Simulation summary

* hydroxylated HfO2(-111) (monoclinic) with 2.3 terminal OH, 2.3 bridging OH and 2.3 H2O per square nanometre, reaction O-H* + GaMe3 → O-GaMe2* + CH4 (first ligand exchange), 1.31 nm² cell: RPBE//r²SCAN+rVV10 (remark: r2SCAN+rVV10 missed its lab check on barriers) transition-state energy (relative to the separated reactants) 0.76 eV, reverse barrier (from the adsorbed products) 1.92 eV
* hydroxylated hexagonal La2O3(0001), with 10.0 OH per nm², reaction O-H* + TiCl4 → O-TiCl3* + HCl (first ligand exchange), 1.20 nm² cell: RPBE//r²SCAN+rVV10 (remark: r2SCAN+rVV10 missed its lab check on barriers; the products lie above the transition state; the saddle covers only part of the step) transition-state energy (relative to the separated reactants) -1.43 eV
* vitreous GeO2, reaction Ge-O + NH3 → Ge-NH2 + H-O of one molecule with one Ge-O bond, at one 1.76 Å bond picked for a low product, with the attacked Ge bonded to 4 O, and the leaving O to 2 Ge at an angle of 142° to the bond: rev-vdW-DF2 on r²SCAN+rVV10 geometries (remark: barely checked against measurements; a learned potential made the glass; probably about 0.2 eV too low, to judge by coupled cluster on molecules) transition-state energy (relative to the free gas and the empty glass) -0.11 eV, activation barrier (from the molecule's lowest state beside the bond) 0.59 eV
* β-Si3N4(0001) with 6.0 NH2 and 6.0 NH per nm², etch step (*N)TiF3 + HCl(g) → *NH + TiClF3(g) (HCl breaking the last Ti-N back bond; once the site has reacted with 2 HF; Ti in place of the reacting Si atom; the site also has a dative bond to *NH; the site also has a dative bond to *NH2), 1.50 nm² cell: RPBE//r²SCAN+rVV10 (remark: r2SCAN+rVV10 missed its lab check on barriers; a higher saddle may lie on the way; a lower path may exist; the reference surface relaxed to a lower form) transition-state energy (relative to the separated reactants) 3.25 eV, reverse barrier (from the adsorbed products) 3.26 eV
* (101) surface of α-cristobalite SiO2 with a single-silanol density of 4.9 nm⁻², etch step (*O)ZrF3 + H2O(g) → *OH + ZrF3(OH)(g) (H2O breaking the last Zr-O back bond; once the site has reacted with 2 HF; Zr in place of the reacting Si atom; the site also has a dative bond to *OH), 1.63 nm² cell: r²SCAN+rVV10 (remark: this method missed its lab check on barriers; in some methods the barrier is that of a needless saddle; the saddle may be that of another motion) transition-state energy (relative to the separated reactants) 0.56 eV, reverse barrier (from the adsorbed state) 1.53 eV, overall barrier (largest rise from any state to a later one, desorption included) 2.40 eV
* Ge(100)(2×1)-I, one I atop each dimer atom, etch step (*Ge)2(*GeI)GeI + Br(g) → (*Ge)2GeIBr + *GeI• (Br• breaking the Ge-Ge dimer bond), 1.28 nm² cell: rev-vdW-DF2//r²SCAN+rVV10 (remark: r2SCAN+rVV10 missed its lab check on barriers; its electronic state is in doubt; semilocal DFT tends to lower or remove radicals' barriers; the etchant has already bound at the start; the saddle may be that of another motion; without the halogen atom's spin-orbit coupling) transition-state energy (relative to the separated reactants) -0.67 eV
* Si(100)(2×1)-I, one I atop each dimer atom, etch step (*Si)2(*SiI)SiI + I(g) → Si-I-Si, with the radical bridging the two atoms whose bond has parted (I• breaking the Si-Si back bond), 1.18 nm² cell: RPBE//r²SCAN+rVV10 (remark: r2SCAN+rVV10 missed its lab check on barriers; a higher saddle may lie on the way; a lower path may exist; includes the strain of a crowded layer; its electronic state is in doubt; semilocal DFT tends to lower or remove radicals' barriers; the saddle may be that of another motion; without the halogen atom's spin-orbit coupling) transition-state energy (relative to the separated reactants) 1.55 eV